Computed values

## Nb2CS MAX phase (space group P63/mmc)
r2SCAN with the coupling to phonons results
Sommerfeld constant from r2SCAN with any spin-orbit coupling correction included: 8.34 mJ/(mol K²)